Relaxed structures from a DFT study of Ir(C2H4)2(acac) adsorbed on Ir(111) precovered with 11.2 Al per nm²

They can include metastable forms and reference structures, such as a clean host or a free molecule. Learned potentials proposed many of the starting structures, and made any amorphous part.

A slab (Al18C9H15Ir151O2), relaxed in rev-vdW-DF2 with the first 100 atoms held:
195
Lattice="13.643 0 0 -6.8215 11.8152 0 0 0 30" pbc="T T F"
Ir 1.364 0.788 6
Ir 4.093 0.788 6
Ir 6.821 0.788 6
Ir 9.55 0.788 6
Ir 12.279 0.788 6
Ir 0 3.151 6
Ir 2.729 3.151 6
Ir 5.457 3.151 6
Ir 8.186 3.151 6
Ir 10.914 3.151 6
Ir -1.364 5.514 6
Ir 1.364 5.514 6
Ir 4.093 5.514 6
Ir 6.822 5.514 6
Ir 9.55 5.514 6
Ir -2.729 7.877 6
Ir 0 7.877 6
Ir 2.729 7.877 6
Ir 5.457 7.877 6
Ir 8.186 7.877 6
Ir -4.093 10.24 6
Ir -1.364 10.24 6
Ir 1.364 10.24 6
Ir 4.093 10.24 6
Ir 6.822 10.24 6
Ir 0 0 8.228
Ir 2.729 0 8.228
Ir 5.457 0 8.228
Ir 8.186 0 8.228
Ir 10.914 0 8.228
Ir -1.364 2.363 8.228
Ir 1.364 2.363 8.228
Ir 4.093 2.363 8.228
Ir 6.822 2.363 8.228
Ir 9.55 2.363 8.228
Ir -2.729 4.726 8.228
Ir 0 4.726 8.228
Ir 2.729 4.726 8.228
Ir 5.457 4.726 8.228
Ir 8.186 4.726 8.228
Ir -4.093 7.089 8.228
Ir -1.364 7.089 8.228
Ir 1.364 7.089 8.228
Ir 4.093 7.089 8.228
Ir 6.821 7.089 8.228
Ir -5.457 9.452 8.228
Ir -2.729 9.452 8.228
Ir 0 9.452 8.228
Ir 2.729 9.452 8.228
Ir 5.457 9.452 8.228
Ir 0 1.575 10.456
Ir 2.729 1.575 10.456
Ir 5.457 1.575 10.456
Ir 8.186 1.575 10.456
Ir 10.914 1.575 10.456
Ir -1.364 3.938 10.456
Ir 1.364 3.938 10.456
Ir 4.093 3.938 10.456
Ir 6.822 3.938 10.456
Ir 9.55 3.938 10.456
Ir -2.729 6.301 10.456
Ir 0 6.301 10.456
Ir 2.729 6.301 10.456
Ir 5.457 6.301 10.456
Ir 8.186 6.301 10.456
Ir -4.093 8.665 10.456
Ir -1.364 8.665 10.456
Ir 1.364 8.665 10.456
Ir 4.093 8.665 10.456
Ir 6.821 8.665 10.456
Ir -5.457 11.027 10.456
Ir -2.729 11.027 10.456
Ir 0 11.027 10.456
Ir 2.729 11.027 10.456
Ir 5.457 11.027 10.456
Ir 1.364 0.788 12.684
Ir 4.093 0.788 12.684
Ir 6.821 0.788 12.684
Ir 9.55 0.788 12.684
Ir 12.279 0.788 12.684
Ir 0 3.151 12.684
Ir 2.729 3.151 12.684
Ir 5.457 3.151 12.684
Ir 8.186 3.151 12.684
Ir 10.914 3.151 12.684
Ir -1.364 5.514 12.684
Ir 1.364 5.514 12.684
Ir 4.093 5.514 12.684
Ir 6.822 5.514 12.684
Ir 9.55 5.514 12.684
Ir -2.729 7.877 12.684
Ir 0 7.877 12.684
Ir 2.729 7.877 12.684
Ir 5.457 7.877 12.684
Ir 8.186 7.877 12.684
Ir -4.093 10.24 12.684
Ir -1.364 10.24 12.684
Ir 1.364 10.24 12.684
Ir 4.093 10.24 12.684
Ir 6.822 10.24 12.684
Ir 0.007 0.014 14.887
Ir 8.188 0.001 14.903
Ir 10.909 0.002 14.912
Ir -1.368 2.369 14.884
Ir 1.364 2.36 14.903
Ir 4.098 2.361 14.891
Ir 6.834 2.367 14.891
Ir 9.546 2.366 14.944
Ir 0.002 4.729 14.892
Ir 2.724 4.72 14.908
Ir 5.449 4.728 14.861
Ir 8.203 4.726 14.901
Ir 10.907 4.725 14.943
Ir -1.36 7.084 14.903
Ir 1.365 7.089 14.905
Ir 4.088 7.085 14.879
Ir 6.825 7.093 14.904
Ir 9.552 7.074 14.897
Ir -5.456 9.448 14.869
Ir 0 9.448 14.907
Ir -2.713 9.454 14.879
Ir 2.727 9.455 14.899
Ir 5.445 9.456 14.895
Ir -4.092 11.81 14.892
Ir -1.358 11.812 14.902
Ir 2.75 1.554 17.137
Ir 5.475 1.579 17.118
Ir 10.925 1.589 17.142
Ir -1.351 3.936 17.143
Ir 1.344 3.94 17.142
Ir 6.819 3.961 17.06
Ir -0.01 6.286 17.144
Ir 5.451 6.316 17.093
Ir -1.371 8.641 17.133
Ir -4.105 8.664 17.073
Ir 6.817 8.666 17.123
Ir -5.469 11.002 17.115
Ir 0.02 11.024 17.143
Ir 5.453 11.022 17.111
Ir -0.038 1.579 17.176
Ir 8.176 1.551 17.233
Ir 4.103 3.945 17.176
Ir -2.722 6.311 17.21
Ir 2.734 6.313 17.151
Ir 8.188 6.328 17.186
Ir 1.377 8.671 17.166
Ir 4.095 8.66 17.153
Ir -2.731 11.008 17.179
Ir 2.732 11.013 17.194
Ir 9.509 3.935 17.414
Al 1.368 2.328 19.098
Al 5.602 4.863 19.122
Al 6.738 11.698 19.124
Al 5.609 0.057 19.172
Al 9.6 0.765 19.169
Al 4.198 2.359 19.198
Al 7.728 3.062 19.151
Al 11.129 3.109 19.218
Al 2.684 4.757 19.183
Al -1.255 5.642 19.212
Al 9.533 5.668 19.195
Al 1.358 7.094 19.163
Al 5.443 7.747 19.172
Al 8.201 8.176 19.155
Al -2.78 9.195 19.151
Al 0.024 9.447 19.173
Al 4.192 10.196 19.184
Al -4.147 11.677 19.183
O 10.362 1.893 20.417
H 0.232 3.606 20.394
H -0.756 2.188 21.049
O 9.454 5.368 21.022
C -0.525 3.259 21.114
Ir -2.192 4.572 21.318
H 6.881 5.907 21.337
C 8.528 4.546 21.629
C 10.264 2.757 21.683
H -2.379 7.377 21.676
C 8.86 3.252 21.855
C 7.303 5.24 22.106
C -1.806 6.589 22.175
H -0.747 6.828 22.296
H 8.125 2.608 22.356
C -0.506 3.907 22.384
H 6.534 4.526 22.427
H 0.222 4.706 22.555
H 11.669 1.436 22.693
C 10.651 1.834 22.818
H 9.965 0.967 22.864
H 7.578 5.883 22.961
C -2.467 5.767 23.144
H -0.779 3.338 23.276
H 10.114 5.929 23.341
H 10.597 2.368 23.778
H -1.908 5.385 24

A slab (Al18C9H15Ir151O2), relaxed in rev-vdW-DF2 with the first 100 atoms held:
195
Lattice="13.643 0 0 -6.8215 11.8152 0 0 0 30" pbc="T T F"
Ir 1.364 0.788 6
Ir 4.093 0.788 6
Ir 6.821 0.788 6
Ir 9.55 0.788 6
Ir 12.279 0.788 6
Ir 0 3.151 6
Ir 2.729 3.151 6
Ir 5.457 3.151 6
Ir 8.186 3.151 6
Ir 10.914 3.151 6
Ir -1.364 5.514 6
Ir 1.364 5.514 6
Ir 4.093 5.514 6
Ir 6.822 5.514 6
Ir 9.55 5.514 6
Ir -2.729 7.877 6
Ir 0 7.877 6
Ir 2.729 7.877 6
Ir 5.457 7.877 6
Ir 8.186 7.877 6
Ir -4.093 10.24 6
Ir -1.364 10.24 6
Ir 1.364 10.24 6
Ir 4.093 10.24 6
Ir 6.822 10.24 6
Ir 0 0 8.228
Ir 2.729 0 8.228
Ir 5.457 0 8.228
Ir 8.186 0 8.228
Ir 10.914 0 8.228
Ir -1.364 2.363 8.228
Ir 1.364 2.363 8.228
Ir 4.093 2.363 8.228
Ir 6.822 2.363 8.228
Ir 9.55 2.363 8.228
Ir -2.729 4.726 8.228
Ir 0 4.726 8.228
Ir 2.729 4.726 8.228
Ir 5.457 4.726 8.228
Ir 8.186 4.726 8.228
Ir -4.093 7.089 8.228
Ir -1.364 7.089 8.228
Ir 1.364 7.089 8.228
Ir 4.093 7.089 8.228
Ir 6.821 7.089 8.228
Ir -5.457 9.452 8.228
Ir -2.729 9.452 8.228
Ir 0 9.452 8.228
Ir 2.729 9.452 8.228
Ir 5.457 9.452 8.228
Ir 0 1.575 10.456
Ir 2.729 1.575 10.456
Ir 5.457 1.575 10.456
Ir 8.186 1.575 10.456
Ir 10.914 1.575 10.456
Ir -1.364 3.938 10.456
Ir 1.364 3.938 10.456
Ir 4.093 3.938 10.456
Ir 6.822 3.938 10.456
Ir 9.55 3.938 10.456
Ir -2.729 6.301 10.456
Ir 0 6.301 10.456
Ir 2.729 6.301 10.456
Ir 5.457 6.301 10.456
Ir 8.186 6.301 10.456
Ir -4.093 8.665 10.456
Ir -1.364 8.665 10.456
Ir 1.364 8.665 10.456
Ir 4.093 8.665 10.456
Ir 6.821 8.665 10.456
Ir -5.457 11.027 10.456
Ir -2.729 11.027 10.456
Ir 0 11.027 10.456
Ir 2.729 11.027 10.456
Ir 5.457 11.027 10.456
Ir 1.364 0.788 12.684
Ir 4.093 0.788 12.684
Ir 6.821 0.788 12.684
Ir 9.55 0.788 12.684
Ir 12.279 0.788 12.684
Ir 0 3.151 12.684
Ir 2.729 3.151 12.684
Ir 5.457 3.151 12.684
Ir 8.186 3.151 12.684
Ir 10.914 3.151 12.684
Ir -1.364 5.514 12.684
Ir 1.364 5.514 12.684
Ir 4.093 5.514 12.684
Ir 6.822 5.514 12.684
Ir 9.55 5.514 12.684
Ir -2.729 7.877 12.684
Ir 0 7.877 12.684
Ir 2.729 7.877 12.684
Ir 5.457 7.877 12.684
Ir 8.186 7.877 12.684
Ir -4.093 10.24 12.684
Ir -1.364 10.24 12.684
Ir 1.364 10.24 12.684
Ir 4.093 10.24 12.684
Ir 6.822 10.24 12.684
Ir 0.01 0.003 14.871
Ir 5.459 0.004 14.902
Ir 8.179 0.002 14.88
Ir 1.369 2.362 14.893
Ir 4.094 2.369 14.922
Ir 6.819 2.366 14.875
Ir 9.548 2.361 14.923
Ir 12.279 2.359 14.861
Ir -2.73 4.729 14.92
Ir 0.009 4.729 14.872
Ir 2.746 4.722 14.927
Ir 5.451 4.73 14.889
Ir 8.195 4.733 14.904
Ir -1.358 7.09 14.889
Ir 1.38 7.092 14.903
Ir 4.093 7.083 14.901
Ir 6.826 7.092 14.93
Ir 9.545 7.076 14.908
Ir 2.726 9.447 14.897
Ir 5.455 9.444 14.909
Ir 8.186 9.443 14.893
Ir -2.724 9.452 14.894
Ir -0.001 9.451 14.904
Ir -4.096 11.813 14.901
Ir 4.088 11.804 14.893
Ir -0.037 1.579 17.128
Ir 5.475 1.583 17.137
Ir 10.922 1.573 17.114
Ir -1.345 3.925 17.099
Ir 1.344 3.939 17.118
Ir 6.837 3.934 17.065
Ir -0.008 6.295 17.094
Ir 5.457 6.317 17.129
Ir -1.371 8.645 17.133
Ir -4.1 8.655 17.123
Ir -5.483 11.011 17.124
Ir 0.019 11.037 17.143
Ir 2.722 11.039 17.133
Ir 5.45 11.035 17.097
Ir 2.709 1.57 17.165
Ir 8.168 1.562 17.159
Ir -2.705 6.3 17.18
Ir 2.732 6.315 17.192
Ir 1.368 8.671 17.172
Ir 4.067 8.69 17.171
Ir 6.819 8.671 17.201
Ir -2.739 11.026 17.156
Ir 4.127 3.954 17.32
Ir 9.548 3.95 17.268
Ir 8.211 6.299 17.264
Al 8.062 3.083 19.138
Al -1.166 5.466 19.133
Al 5.323 7.837 19.116
Al 8.214 8.043 19.143
Al -2.754 9.325 19.132
Al 6.683 11.751 19.133
Al 5.568 0.047 19.173
Al 9.518 0.786 19.182
Al 4.089 2.284 19.206
Al 1.161 2.415 19.159
Al 11.136 3.025 19.153
Al 2.594 4.725 19.205
Al 5.813 4.872 19.17
Al 1.273 7.075 19.178
Al 0.025 9.472 19.169
Al 4.114 10.339 19.153
Al -4.192 11.701 19.186
Al 9.679 5.573 19.279
O 6.975 3.868 20.328
O 7.576 7.563 20.766
C 6.103 7.365 20.93
H -2.455 7.518 20.945
C 5.835 5.869 20.959
C 6.962 4.927 21.454
H 4.905 5.695 21.532
Ir 8.748 6.046 21.637
H 9.155 3.33 21.946
H 10.787 4.151 21.853
C -2.85 7.1 21.876
H -4.288 8.683 22.14
H 5.93 9.186 22.108
C 9.749 4.214 22.192
C 5.708 8.11 22.191
H 5.541 3.645 22.448
H -2.17 6.407 22.377
H 4.628 8.001 22.376
C -3.862 7.767 22.56
C 6.511 4.125 22.667
H 7.218 3.327 22.938
H 6.253 7.705 23.065
C 9.443 4.988 23.337
H 6.37 4.79 23.533
H -3.988 7.644 23.639
H 10.248 5.505 23.866
H 8.591 4.732 23.968

A slab (Al18C9H15Ir151O2), relaxed in rev-vdW-DF2 with the first 100 atoms held:
195
Lattice="13.643 0 0 -6.8215 11.8152 0 0 0 30" pbc="T T F"
Ir 1.364 0.788 6
Ir 4.093 0.788 6
Ir 6.821 0.788 6
Ir 9.55 0.788 6
Ir 12.279 0.788 6
Ir 0 3.151 6
Ir 2.729 3.151 6
Ir 5.457 3.151 6
Ir 8.186 3.151 6
Ir 10.914 3.151 6
Ir -1.364 5.514 6
Ir 1.364 5.514 6
Ir 4.093 5.514 6
Ir 6.822 5.514 6
Ir 9.55 5.514 6
Ir -2.729 7.877 6
Ir 0 7.877 6
Ir 2.729 7.877 6
Ir 5.457 7.877 6
Ir 8.186 7.877 6
Ir -4.093 10.24 6
Ir -1.364 10.24 6
Ir 1.364 10.24 6
Ir 4.093 10.24 6
Ir 6.822 10.24 6
Ir 0 0 8.228
Ir 2.729 0 8.228
Ir 5.457 0 8.228
Ir 8.186 0 8.228
Ir 10.914 0 8.228
Ir -1.364 2.363 8.228
Ir 1.364 2.363 8.228
Ir 4.093 2.363 8.228
Ir 6.822 2.363 8.228
Ir 9.55 2.363 8.228
Ir -2.729 4.726 8.228
Ir 0 4.726 8.228
Ir 2.729 4.726 8.228
Ir 5.457 4.726 8.228
Ir 8.186 4.726 8.228
Ir -4.093 7.089 8.228
Ir -1.364 7.089 8.228
Ir 1.364 7.089 8.228
Ir 4.093 7.089 8.228
Ir 6.821 7.089 8.228
Ir -5.457 9.452 8.228
Ir -2.729 9.452 8.228
Ir 0 9.452 8.228
Ir 2.729 9.452 8.228
Ir 5.457 9.452 8.228
Ir 0 1.575 10.456
Ir 2.729 1.575 10.456
Ir 5.457 1.575 10.456
Ir 8.186 1.575 10.456
Ir 10.914 1.575 10.456
Ir -1.364 3.938 10.456
Ir 1.364 3.938 10.456
Ir 4.093 3.938 10.456
Ir 6.822 3.938 10.456
Ir 9.55 3.938 10.456
Ir -2.729 6.301 10.456
Ir 0 6.301 10.456
Ir 2.729 6.301 10.456
Ir 5.457 6.301 10.456
Ir 8.186 6.301 10.456
Ir -4.093 8.665 10.456
Ir -1.364 8.665 10.456
Ir 1.364 8.665 10.456
Ir 4.093 8.665 10.456
Ir 6.821 8.665 10.456
Ir -5.457 11.027 10.456
Ir -2.729 11.027 10.456
Ir 0 11.027 10.456
Ir 2.729 11.027 10.456
Ir 5.457 11.027 10.456
Ir 1.364 0.788 12.684
Ir 4.093 0.788 12.684
Ir 6.821 0.788 12.684
Ir 9.55 0.788 12.684
Ir 12.279 0.788 12.684
Ir 0 3.151 12.684
Ir 2.729 3.151 12.684
Ir 5.457 3.151 12.684
Ir 8.186 3.151 12.684
Ir 10.914 3.151 12.684
Ir -1.364 5.514 12.684
Ir 1.364 5.514 12.684
Ir 4.093 5.514 12.684
Ir 6.822 5.514 12.684
Ir 9.55 5.514 12.684
Ir -2.729 7.877 12.684
Ir 0 7.877 12.684
Ir 2.729 7.877 12.684
Ir 5.457 7.877 12.684
Ir 8.186 7.877 12.684
Ir -4.093 10.24 12.684
Ir -1.364 10.24 12.684
Ir 1.364 10.24 12.684
Ir 4.093 10.24 12.684
Ir 6.822 10.24 12.684
Ir 0.013 0.004 14.879
Ir 1.375 2.359 14.903
Ir 4.084 2.355 14.91
Ir 6.814 2.359 14.895
Ir 9.538 2.353 14.924
Ir 12.275 2.363 14.861
Ir -2.728 4.732 14.919
Ir 0.003 4.727 14.867
Ir 2.74 4.715 14.912
Ir 5.451 4.721 14.879
Ir 8.19 4.734 14.903
Ir -1.354 7.095 14.882
Ir 1.373 7.096 14.897
Ir 4.089 7.087 14.889
Ir 6.818 7.097 14.897
Ir 9.549 7.084 14.881
Ir -0.007 9.445 14.919
Ir 2.721 9.442 14.912
Ir 5.454 9.448 14.903
Ir -5.451 9.46 14.889
Ir -2.705 9.476 14.904
Ir -4.085 11.81 14.932
Ir -1.367 11.811 14.927
Ir 1.363 11.809 14.899
Ir 4.078 11.808 14.902
Ir -4.075 8.647 17.039
Ir -0.041 1.584 17.117
Ir 5.457 1.609 17.135
Ir 10.92 1.586 17.122
Ir -1.35 3.927 17.116
Ir 6.833 3.945 17.098
Ir 1.341 3.951 17.113
Ir -0.018 6.282 17.088
Ir 2.74 6.298 17.143
Ir 5.454 6.315 17.107
Ir 0.062 10.988 17.135
Ir 5.452 11.029 17.091
Ir 2.7 1.558 17.18
Ir 8.169 1.566 17.183
Ir 4.112 3.952 17.24
Ir 9.535 3.954 17.213
Ir -2.717 6.311 17.159
Ir 8.2 6.325 17.154
Ir -1.369 8.635 17.173
Ir 1.387 8.648 17.217
Ir 4.105 8.658 17.17
Ir 6.826 8.659 17.156
Ir -5.478 11.02 17.163
Ir 2.74 11.022 17.187
Ir -2.783 11.014 17.393
Al 5.759 0.108 19.003
Al 13.442 0.02 19.132
Al 1.197 2.417 19.124
Al -1.243 5.51 19.134
Al 1.309 6.98 19.129
Al 9.591 0.811 19.178
Al 4.052 2.288 19.182
Al 11.071 3.1 19.178
Al 8.007 3.15 19.192
Al 2.676 4.73 19.198
Al 5.722 4.895 19.161
Al 9.543 5.626 19.201
Al 5.472 7.759 19.188
Al 8.245 8.185 19.155
Al 0.125 9.474 19.219
Al 4.227 10.255 19.17
Al -2.607 9.24 19.262
Al -4.369 11.186 19.453
O -4.306 9.338 20.019
H 1.759 10.405 20.642
O 5.668 0.448 20.725
C 4.423 1.259 20.959
C 3.332 0.244 21.249
H -0.979 7.417 21.192
C 1.068 9.949 21.375
Ir -1.212 10.216 21.389
H -2.718 7.856 21.571
C -1.66 8.114 21.692
H 1.409 8.953 21.684
H 2.469 0.697 21.765
C -3.025 10.822 21.853
H 5.561 2.807 21.978
C 4.705 2.14 22.166
H 7.535 0.102 22.253
H 3.828 2.768 22.389
C 0.579 10.843 22.408
H -5.054 10.428 22.498
H -3.962 9.045 22.737
C -4.02 10.14 22.745
C -1.222 8.729 22.902
H 4.926 1.516 23.05
H -0.217 8.496 23.264
H 0.648 10.525 23.45
H -1.936 8.96 23.693
H -3.827 10.479 23.78

A slab (Al18C9H15Ir151O2), relaxed in rev-vdW-DF2 with the first 100 atoms held:
195
Lattice="13.643 0 0 -6.8215 11.8152 0 0 0 30" pbc="T T F"
Ir 1.364 0.788 6
Ir 4.093 0.788 6
Ir 6.821 0.788 6
Ir 9.55 0.788 6
Ir 12.279 0.788 6
Ir 0 3.151 6
Ir 2.729 3.151 6
Ir 5.457 3.151 6
Ir 8.186 3.151 6
Ir 10.914 3.151 6
Ir -1.364 5.514 6
Ir 1.364 5.514 6
Ir 4.093 5.514 6
Ir 6.822 5.514 6
Ir 9.55 5.514 6
Ir -2.729 7.877 6
Ir 0 7.877 6
Ir 2.729 7.877 6
Ir 5.457 7.877 6
Ir 8.186 7.877 6
Ir -4.093 10.24 6
Ir -1.364 10.24 6
Ir 1.364 10.24 6
Ir 4.093 10.24 6
Ir 6.822 10.24 6
Ir 0 0 8.228
Ir 2.729 0 8.228
Ir 5.457 0 8.228
Ir 8.186 0 8.228
Ir 10.914 0 8.228
Ir -1.364 2.363 8.228
Ir 1.364 2.363 8.228
Ir 4.093 2.363 8.228
Ir 6.822 2.363 8.228
Ir 9.55 2.363 8.228
Ir -2.729 4.726 8.228
Ir 0 4.726 8.228
Ir 2.729 4.726 8.228
Ir 5.457 4.726 8.228
Ir 8.186 4.726 8.228
Ir -4.093 7.089 8.228
Ir -1.364 7.089 8.228
Ir 1.364 7.089 8.228
Ir 4.093 7.089 8.228
Ir 6.821 7.089 8.228
Ir -5.457 9.452 8.228
Ir -2.729 9.452 8.228
Ir 0 9.452 8.228
Ir 2.729 9.452 8.228
Ir 5.457 9.452 8.228
Ir 0 1.575 10.456
Ir 2.729 1.575 10.456
Ir 5.457 1.575 10.456
Ir 8.186 1.575 10.456
Ir 10.914 1.575 10.456
Ir -1.364 3.938 10.456
Ir 1.364 3.938 10.456
Ir 4.093 3.938 10.456
Ir 6.822 3.938 10.456
Ir 9.55 3.938 10.456
Ir -2.729 6.301 10.456
Ir 0 6.301 10.456
Ir 2.729 6.301 10.456
Ir 5.457 6.301 10.456
Ir 8.186 6.301 10.456
Ir -4.093 8.665 10.456
Ir -1.364 8.665 10.456
Ir 1.364 8.665 10.456
Ir 4.093 8.665 10.456
Ir 6.821 8.665 10.456
Ir -5.457 11.027 10.456
Ir -2.729 11.027 10.456
Ir 0 11.027 10.456
Ir 2.729 11.027 10.456
Ir 5.457 11.027 10.456
Ir 1.364 0.788 12.684
Ir 4.093 0.788 12.684
Ir 6.821 0.788 12.684
Ir 9.55 0.788 12.684
Ir 12.279 0.788 12.684
Ir 0 3.151 12.684
Ir 2.729 3.151 12.684
Ir 5.457 3.151 12.684
Ir 8.186 3.151 12.684
Ir 10.914 3.151 12.684
Ir -1.364 5.514 12.684
Ir 1.364 5.514 12.684
Ir 4.093 5.514 12.684
Ir 6.822 5.514 12.684
Ir 9.55 5.514 12.684
Ir -2.729 7.877 12.684
Ir 0 7.877 12.684
Ir 2.729 7.877 12.684
Ir 5.457 7.877 12.684
Ir 8.186 7.877 12.684
Ir -4.093 10.24 12.684
Ir -1.364 10.24 12.684
Ir 1.364 10.24 12.684
Ir 4.093 10.24 12.684
Ir 6.822 10.24 12.684
Ir 2.732 0.001 14.886
Ir 5.454 0.002 14.907
Ir 12.283 2.349 14.895
Ir 1.36 2.354 14.902
Ir 4.089 2.355 14.913
Ir 6.81 2.372 14.87
Ir 9.558 2.355 14.899
Ir 0.002 4.725 14.872
Ir 2.738 4.728 14.896
Ir 5.454 4.725 14.903
Ir 8.188 4.735 14.881
Ir 10.918 4.716 14.907
Ir -1.354 7.09 14.88
Ir 1.379 7.097 14.892
Ir 4.104 7.093 14.912
Ir 6.815 7.1 14.915
Ir 9.545 7.095 14.914
Ir 2.73 9.449 14.912
Ir 8.176 9.449 14.907
Ir -2.721 9.45 14.878
Ir 0.016 9.457 14.895
Ir -6.816 11.813 14.879
Ir 1.361 11.811 14.892
Ir 4.078 11.809 14.901
Ir 5.46 9.442 14.951
Ir 8.178 1.583 17.08
Ir -1.351 3.926 17.139
Ir 6.852 3.95 17.115
Ir 9.542 3.95 17.128
Ir 1.347 3.959 17.095
Ir -0.002 6.29 17.093
Ir 8.192 6.297 17.147
Ir -4.065 8.68 17.134
Ir -1.367 8.666 17.091
Ir -5.475 11.032 17.089
Ir -2.736 11.004 17.128
Ir 5.448 11.058 17.113
Ir -0.04 1.559 17.157
Ir 2.706 1.552 17.194
Ir 5.466 1.572 17.189
Ir 10.91 1.581 17.172
Ir 4.078 3.934 17.171
Ir -2.7 6.306 17.172
Ir 2.726 6.317 17.155
Ir 5.465 6.313 17.166
Ir 1.372 8.672 17.177
Ir 4.075 8.672 17.229
Ir 0.004 11.024 17.155
Ir 2.718 11.046 17.18
Ir 6.849 8.673 17.437
Al 1.164 2.487 19.104
Al 5.545 4.745 19.122
Al 9.319 0.855 19.168
Al 4.044 2.293 19.224
Al 7.02 2.434 19.158
Al 10.941 3.138 19.165
Al 2.658 4.768 19.188
Al 9.527 5.45 19.176
Al -1.144 5.454 19.169
Al 1.296 7.071 19.169
Al 5.311 7.756 19.187
Al 8.414 7.88 19.202
Al -2.554 7.987 19.176
Al -0.031 9.42 19.168
Al 3.978 10.29 19.202
Al 6.799 10.587 19.172
Al -4.135 11.481 19.169
Al -1.385 11.729 19.195
H 12.059 0.955 20.082
O -5.373 10.716 20.326
C 12.57 0.499 20.935
H -0.018 0.793 21.003
O 5.755 8.054 20.985
H 6.851 5.586 21.209
Ir 5.408 10.212 21.265
C 6.982 7.727 21.515
C 7.577 10.171 21.606
C 7.906 8.712 21.711
H 3.191 8.53 21.799
C 7.135 6.321 21.983
C 11.854 0.263 22.146
H 10.787 0.507 22.186
H -4.776 8.421 22.153
C 3.561 9.46 22.241
H 8.165 6.118 22.303
H 2.791 10.225 22.364
H 1.11 0.206 22.689
H 6.451 6.158 22.834
H -4.382 10.842 22.794
C -5.482 10.948 22.765
H 12.38 0.371 23.099
C 4.656 9.403 23.161
H 5.11 8.436 23.39
H -5.895 10.573 23.713
H 4.714 10.128 23.975
